## Ag3Te2 in P-421m, tetragonal
AM05 results
remark: doubtful: it includes the strain energy of another functional's geometry
E_f: 0.05 eV atom⁻¹

## MnGeTe3 in R-3, rhombohedral
DFT-r2SCAN results
remark: doubtful: it includes the strain energy of another functional's geometry
E_f: -0.27 eV atom⁻¹